Computed values

When a N3≡Ga• dangling bond near the SiO2/GaN polar-face interfaces (0.7 Å into the GaN from interface 1, the Ga face, (0001), of GaN against SiO2, total charge +1, reaction: Ga-H + H on an anion → bare Ga + H2) is calculated with HISS (remark: one path at one site in one model; an end point may not be fully relaxed; r2SCAN's zero-point terms may not suit the hybrids; not checked against measurements), the E(TS) − E(neutral DB) − E(H2, gas) − E(hole at GaN VBM) is -3.55 eV.
When a parallel bilayer of H-WTe2 on GaS in AbbA CaC stacking (stacking written from the bottom layer up, anion sites capitalized, lattice mismatch fully accommodated by strain) is calculated with r2SCAN+rVV10 (remark: not checked against measurements), the valence band edge E_v(K) relative to the vacuum above the top surface is -4.911 eV, the fraction of the VBM probability density in layer 1 from the bottom is 0.00 %, the fraction of the VBM probability density in layer 2 from the bottom is 100 %, the E_CBM at K w.r.t. the vacuum above the top surface is -3.788 eV, the layer-projected weight of the conduction band minimum (CBM) on layer 1 from the bottom is 0.00 % and the layer-projected weight of the conduction band minimum (CBM) on layer 2 from the bottom is 100 %.
We ran transition-state theory on HSE06-D3(BJ)//r2SCAN+rVV10 on the reaction O-Si(SiCl3)(OH)2* + H2O → O-Si(OH)3* + SiHCl3 (co-reactant's ligand exchange; following O-H* + Si2Cl6 → O-Si(SiCl3)Cl2* + HCl and then O-Si(SiCl3)Cl2* + H2O → O-Si(SiCl3)Cl(OH)* + HCl and then O-Si(SiCl3)Cl(OH)* + H2O → O-Si(SiCl3)(OH)2* + HCl; the grafted Si is bonded to one O of the surface; SiCl3 = trichlorosilyl) on SiO2(101) (α-cristobalite, 4.9 single silanols/nm²) (slab area 1.63 nm² per cell) (remark: r2SCAN+rVV10 missed its lab check on barriers; a higher saddle may lie on the way) and found that its base-10 logarithm of the forward reaction rate (s⁻¹ per vacant site) for the gaseous reactant at 1 Torr and 100 °C is -4.6, its base-10 logarithm of the forward reaction rate (s⁻¹ per vacant site) for the gaseous reactant at 1 Torr and 200 °C is -3.4, its base-10 logarithm of the forward reaction rate (s⁻¹ per vacant site) for the gaseous reactant at 1 Torr and 300 °C is -2.6, its base-10 logarithm of the forward reaction rate (s⁻¹ per vacant site) for the gaseous reactant at 1 Torr and 400 °C is -2.1, its base-10 logarithm of the forward reaction rate constant (s⁻¹) from the adsorbed complex at 100 °C is -3.7 and its base-10 logarithm of the forward reaction rate constant (s⁻¹) from the adsorbed complex at 200 °C is -0.6.
When cadmium incorporated on the gallium sublattice in monoclinic gallium(III) oxide (octahedral Ga position, defect charge -1, N_defect = 1 x 10^20 cm^-3, carrier scattering of phonons omitted) is calculated with PBEsol (partly with r2SCAN force constants) + T-matrix and Boltzmann transport (remark: the same calculation in r2SCAN missed its lab check on dopants that give free carriers; the defect's scattering is probably a little low; the longest shear waves are probably too slow), the average rate of phonon scattering by defects at 1 THz from bond-stiffness changes alone is 0.23 ns⁻¹.
We ran DFT (r2SCAN) on N on O's site next to Si on Zn's site in wurtzite ZnO (space group P63mc) (charge +1, Cs symmetry, local vibrational mode: the 2nd highest of 10) and found that its KE(defect Si)/KE(mode) is 0.43, its KE(O)/KE(mode) for O at 1.69 Å from defect Si (higher ratio of 2 such atoms) is 0.29, its fraction of the mode's kinetic energy on an O atom 1.69 Å from the defect's Si (smaller fraction of 2 such atoms) is 0.23 and its angle of the mode eigenvector to the crystallographic c axis at the defect's silicon atom is 86 deg.
We ran r2SCAN with semicore states on an In atom (bonded to 6 O at 2.11 to 2.34 Å) in non-crystalline In–Ga–Zn oxide with [In]:[Ga]:[Zn] = 5:1:3 (defect-free, melt-quenched sample 5) (remark: such values missed their lab check, which had only other elements; a learned potential made the glass) and found that its ¹¹⁵In quadrupolar coupling constant C_Q is -128 MHz.
When a Ga atom (bonded to 4 O; 3.49 Å from the defect) at an O vacancy holding one H (charge +1; as H on metal; the missing O was bonded to 3 In; nearest metals In at 2.0 Å, In at 2.5 Å, In at 3.2 Å, In at 3.3 Å and Ga at 3.5 Å) in non-crystalline In–Ga–Zn oxide with [In]:[Ga]:[Zn] = 3:2:1 is calculated with HSE06 on r2SCAN geometries (remark: such values missed their lab check; a learned potential made the glass; the sign means little, as η is near 1), the quadrupole interaction constant C_Q of the ⁷¹Ga nucleus is 15.8 MHz.
We ran harmonic transition-state theory on optB88-vdW//rev-vdW-DF2 on the reaction Rh(CH2CHCHCH2)(Cp)* + O* → Rh(CH2CHCHCH2)* + cyclo[CH(O)CHCHCHCH]* on Rh(100) (remark: the same calculation in rev-vdW-DF2 missed its lab check on barriers; only an estimate, as no saddle converged) and found that its log10(k_rev/s⁻¹) at 300 °C, per site at unit coverages is 1.0.
We ran r2SCAN ΔSCF on r2SCAN+rVV10 geometries on an I atom (bonded to C, and to 2 W of the surface) of intact adsorbed EtI on bare W(110) (coverage 0.88 per nm²) (remark: not checked against measurements; at best metastable, as a reacted form is lower) and found that its core-level I 3d5/2 binding-energy shift (relative to I bonded to C in gaseous EtI, after adding the adsorbate-free surface's work function) is -0.61 eV, its initial-state part of the I 3d5/2 shift (relative to I bonded to C in gaseous EtI, after adding the adsorbate-free surface's work function) is 2.63 eV and its final-state (screening) part of the I 3d5/2 shift (relative to I bonded to C in gaseous EtI, after adding the adsorbate-free surface's work function) is -3.24 eV.
When the metal atom (of those within 4 Å) whose 1s level changes most at an O vacancy (charge +2) in amorphous In-Ga-Zn oxide (In:Ga:Zn = 1:4:1) is calculated with LAK ΔSCF on r2SCAN geometries (remark: not checked against measurements; a learned potential made the glass; without the cell's charged background, about 0.2 eV higher per unit of positive charge; most sites include a lasting rearrangement of the glass), the Ga 2p core-level shift (CLS) averaged over 21 Ga sites and referenced to the mean Ga binding energy in the defect-free film is 0.40 eV, the lower end of the range of Ga 2p binding-energy shifts ΔE_b at 21 Ga sites (zero at the Ga mean of the film without defects) is -0.67 eV, the ΔBE(Ga 2p) relative to the Ga mean in the defect-free film (max of 21 Ga sites) is 1.34 eV, the ΔE_B(Ga 2p) relative to the Ga average in the defect-free film (mean of the 16 sites coordinated to 4 O) is 0.40 eV, the ΔE_B(Ga 2p) relative to the Ga average in the defect-free film (mean of the 4 sites coordinated to 5 O) is 0.15 eV and the Zn 2p core-level shift (CLS) averaged over 8 Zn sites and referenced to the mean Zn binding energy in the defect-free film is 0.45 eV.
When the vacancy–zirconium complex (V_O–Zr_Hf) in m-hafnia (charge +1, spin 1/2, on the O site with 3 Hf at a mean 2.08 Å, about C1 symmetry, nucleus: Hf with 6 O at 2.03 to 2.22 Å, 3.43 Å from the atom with the most spin) is calculated with hybrid DFT (HSE06) (remark: the isotropic part lacks core polarization), the A_iso(¹⁷⁷Hf) is 54.8 MHz and the dipolar ¹⁷⁷Hf hyperfine coupling constant T (A∥ = a_iso + 2T) is 8.84 MHz.
We ran rev-vdW-DF2 on dissociation of adsorbed SiH2OC(CF3)(CHC(CF3)(O)) into adsorbed SiHOC(CF3)(CHC(CF3)(O)) and an adsorbed H atom on the (100) surface of Ir (remark: this method missed its lab check; no saddle was found on the path) and found that its proposed-path barrier height above the adsorbed initial state is 0.12 eV.
We ran ωB97X-D3(BJ) on the bimolecular gas-phase exchange ZrHCl3 + AlH3 → ZrH2Cl2 + AlH2Cl and found that its distance between the Zr and Cl atoms of the reacting bond in the first reactant is 2.31 Å, its Mayer bond order in reactant 1 of the Zr–Cl bond involved in the reaction is 1.11, its Hirshfeld charge of Zr in the first reactant is 0.64 e, its length of the reacting Al–H bond in the second reactant is 1.59 Å, its Mayer bond index for the Al-H bond that reacts in the second reactant is 0.95 and its Hirshfeld charge at the Al center of the second reactant is 0.49 e.
When the nearest metal to an H on metal at an O vacancy holding one H (charge -1; with two electrons trapped on metals) in a-In-Ga-O (cation ratio In:Ga = 1:1) is calculated with r2SCAN ΔSCF (remark: not checked against measurements; a learned potential made the glass; some sites may ionize in a larger cell; some sites aren't minima in HSE06; some sites include a lasting rearrangement of the glass; most sites are probably less stable than at charge +1), the 1σ width of the Ga 2p core-level shift (CLS) distribution for the 18 sites where that species is Ga is 0.33 eV.
When atomic O on Si-terminated TaSi2(10-12) with 11.8 O per nm² preadsorbed (cell cross-section 1.53 nm^2) is calculated with rev-vdW-DF2 (remark: this method missed its lab check on clean surfaces; the surface itself rearranges; the layer rearranges into a lower form than its reference; the layer has a lower arrangement that the search missed), the formation energy (reference species: H2O(g), H2(g)) is -1.71 eV and the shift in adsorption energy vs. the clean surface (positive if weaker) is -0.23 eV.
When an O atom (bonded to 4 Zn; 2.65 Å from the defect) at interstitial H (charge -1; as H on metal; nearest metals Zn at 1.7 Å, Zn at 1.7 Å, Zn at 2.2 Å, Zn at 2.8 Å and Zn at 3.4 Å) in a-Ga-Zn-O (cation ratio Ga:Zn = 1:5) is calculated with DFT (r2SCAN) (remark: not checked against measurements; a learned potential made the glass; usually not the lowest form at this charge; without the cell's charged background, about 0.2 eV higher per unit of positive charge; with the core hole its sign may differ), the O 1s binding energy shift in the initial-state approximation, relative to the O mean in the pristine film is -0.47 eV and the initial-state oxygen 1s core-electron binding energy minus that of the same atom without the defect is -0.35 eV.
We ran DFT (r2SCAN) on V_O near the interfaces of an Al2O3/SiO2 bilayer on Si(001) (1.4 Å from the lower Si(001) interface (interface 4) into the amorphous SiO2, bonded to 2 Si atoms) (remark: one site in one model; one charge is only metastable; the same calculation in HSE06 missed its lab check) and found that its (+1/0) charge transition level above the Si VBM is -0.78 eV and its (0/-1) charge transition level above the Si VBM is 1.15 eV.
We ran r2SCAN+rVV10//rev-vdW-DF2 on atomic H adsorbed on Al/Co-terminated CoAl(110) precovered with 3.3 N(CH3)2 per nm² (0.91 nm² cell) (remark: the same calculation in rev-vdW-DF2 missed its lab check on clean surfaces; the slab's lower magnetic state isn't used) and found that its E_f [reference species: H2(g)] is -0.90 eV and its shift in adsorption energy vs. the clean surface (positive if weaker) is -0.05 eV.
We ran rev-vdW-DF2//r2SCAN+rVV10 on the reaction Sn(OH)3* + F* → Sn vacancy + SnF(OH)3(g) at a top Sn atom (originally bonded to 6 F) on SnF4(001) (1.65 nm² cell) (remark: not checked against measurements) and found that its etch product desorption energy is 4.30 eV.
We ran DFT (r2SCAN) on oxygen interstitial defect in amorphous In-Ga-Zn oxide of metal composition In:Ga:Zn = 1:2:1 (at a site where it rests at charge 0 as a peroxide ion, with O bonded to Ga at 1.93 Å, Zn at 1.99 Å, and O bonded to Ga at 1.84 Å) (remark: a learned potential made the glass; not checked against measurements, and a related check on crystals missed; a single hole may be bound too weakly; one site in one model) and found that its E_CBM - E(−/0) is 0.87 eV, its E_CBM - E(2−/−) is 1.17 eV, its E(−/0) - E_VBM is 0.84 eV and its E(2−/−) - E_VBM is 0.55 eV.
When gaseous BClBr2 (name: dibromochloroborane) is calculated with binary-encounter-Bethe (BEB) theory on G0W0 levels//ωB97X-D3(BJ) (remark: not checked against measurements), the electron-impact total ionization cross section (TICS) at 12 eV is 0.296 Å², the electron-impact total ionization cross section (TICS) at 15 eV is 2.17 Å², the electron-impact total ionization cross section (TICS) at 20 eV is 5.58 Å², the electron-impact total ionization cross section (TICS) at 30 eV is 9.86 Å², the electron-impact total ionization cross section (TICS) at 50 eV is 12.9 Å² and the electron-impact total ionization cross section (TICS) at 70 eV is 13.2 Å².
When lanthanum incorporated on the zinc sublattice in Zn4SeS3 (space group P-43m) (chemically ordered alloy, growth conditions giving the lowest formation energy, Δμ(La) = -3.35 eV, Δμ(Zn) = -0.01 eV with respect to elemental La and Zn) is calculated with r2SCAN with HSE06 band edges + a hydrogenic model with r2SCAN's band mass (remark: not converged with the cell's size; not checked against measurements), the defect formation energy ΔH_D,q (q = 0, E_F = E_V) is 3.17 eV.
We ran RPBE//rev-vdW-DF2 on SiHCl2/PtSi(011) (b < a < c setting, Si-terminated) with 6.3 Cl/nm² preadsorbed (cell cross-section 1.58 nm^2) (remark: the same calculation in rev-vdW-DF2 missed its lab check on clean surfaces) and found that its formation energy relative to HCl(g), SiH4(g) and H2(g) is -0.16 eV and its shift in adsorption energy vs. the clean surface (positive if weaker) is 1.76 eV.
We ran RPBE//rev-vdW-DF2 on Sc(acac)3 adsorbed on Al/Sc-terminated Al3Sc(111) precovered with 10.3 Sc per nm² (2.03 nm² cell, acac: acetylacetonate) (remark: the same calculation in rev-vdW-DF2 missed its lab check on clean surfaces; the surface itself rearranges; it may split as it lands; it binds differently on the clean surface) and found that its shift in adsorption energy vs. the clean surface (positive if weaker) is -7.15 eV.
When a Ga atom (bonded to 4 O; 3.87 Å from the defect) at interstitial H (charge -1; as H on metal; nearest metals In at 1.8 Å, Zn at 1.9 Å, Ga at 2.3 Å, In at 2.6 Å and In at 3.5 Å) in non-crystalline In–Ga–Zn oxide with [In]:[Ga]:[Zn] = 2:3:1 is calculated with DFT (r2SCAN) (remark: not checked against measurements; a learned potential made the glass; usually not the lowest form at this charge; includes a lasting rearrangement of the glass; without the cell's charged background, about 0.2 eV higher per unit of positive charge; with the core hole its sign may differ), the Ga 1s binding energy shift in the initial-state approximation, relative to the Ga mean in the pristine film is 0.04 eV and the initial-state gallium 1s core-electron binding energy minus that of the same atom without the defect is -0.33 eV.
When a single Cu adatom at a B step (with a triangular microfacet) of Zn(0001) is calculated with RPBE (remark: the same calculation in r2SCAN+rVV10 missed its lab check on metal adatoms), the atomic adsorption energy at the ascending step edge, relative to the free atom (negative if bound) is -2.618 eV.
We ran transition-state theory on ωB97M-V//r2SCAN+rVV10 on the reaction AsH2C(CH3)3(g) + CH3* → AsHC(CH3)3* + CH4(g) (exchange with a surface group; the molecule's H atom bonds to the surface group's C atom, and the rest of the molecule stays on the surface) at a surface Al atom on otherwise clean AlSb(110) (a neighbouring Sb bears H, 1.61 nm² cell) (remark: not checked against measurements) and found that its log10 of the surface reaction rate constant in s⁻¹, starting from the adsorbed state, at 400 °C is 1.5, its log10 of the surface reaction rate constant in s⁻¹, starting from the adsorbed state, at 550 °C is 3.5 and its log10 of the surface reaction rate constant in s⁻¹, starting from the adsorbed state, at 700 °C is 4.9.
We ran optB88-vdW//rev-vdW-DF2 on Zr(CH3CH(CH2)CH3)F3 adsorbed on Al-terminated D023-ZrAl3(110) (remark: the same calculation in rev-vdW-DF2 missed its lab check) and found that its energy of formation from Zr(s), CH4(g), HF(g) and H2(g) is -4.82 eV.
We ran r2SCAN on HSE06 geometries on the nitrogen–germanium complex (N_O–Ge_Y) in cubic yttria (space group Ia-3) (charge +1, spin 1/2, on the Y site with 6 O at a mean 2.28 Å, about C1 symmetry, nucleus: O with 4 Y at 2.22 to 2.36 Å, 3.16 Å from the atom with the most spin) (remark: in a test radical the isotropic part was over 25% off the all-electron value) and found that its ¹⁷O A_iso is -6.72 MHz and its anisotropic ¹⁷O hyperfine coupling constant b (A∥ = a + 2b) is -3.75 MHz.
When the reaction H* + H* → H2(g) (recombinative desorption) at two bonded surface atoms (In-H and P-H) on otherwise uncovered (110) surface of InP (periodic surface cell, 1.47 nm²) is calculated with RPBE//r2SCAN+rVV10 (remark: not checked against measurements), the energy change of reaction, final state = separated products is 0.00 eV, the reaction energy ΔE before by-product desorption, products adsorbed is 0.04 eV and the desorption energy E_des (gaseous product) is -0.05 eV.
We ran LAK on r2SCAN geometries on an O atom (bonded to 4 In; 3.57 Å from the defect) at interstitial H (charge -1; as a hydroxyl; nearest metals In at 2.4 Å, Zn at 2.5 Å, In at 2.7 Å, In at 2.9 Å and In at 2.9 Å) in a-In-Zn-O (cation ratio In:Zn = 5:1) (remark: such values missed their lab check; a learned potential made the glass; it may ionize in a larger cell; metals trap two of the electrons, and in HSE06 such forms are almost never as stable as charge +1) and found that its C_Q(¹⁷O) is -2.03 MHz.
We ran rev-vdW-DF2 on an ordered monolayer of the alcohol C4H10O (R-OH → RO* + ½ H2, R = butyl) on unmodified copper (100) (molecules packed at 3.94 per nm², 1 to a cell) (remark: this kind of calculation missed its lab check) and found that its monolayer thickness (top atom of the uncoated surface to top atom of the molecules, excluding H) is 4.9 Å.